Calculated properties

| crystal | symmetry | case | functional | result |
|---|---|---|---|---|
| Pt6Cu5Al | Cmmm, No. 65 | (010) face, thickness t = 17.6 Å | DFT (LDA) | D(E) averaged from about 0.2 eV below to about 0.2 eV above E_F 0.517 states/eV per atom |
| VPd3Au12 | P4/mmm | - | r2SCAN+D3(BJ) | D(E) averaged from about 0.4 eV below to about 0.4 eV above E_F 0.441 states/eV per atom; near-E_F spin polarization 23.63 %; largest on-site spin moment 2.624 Bohr magnetons |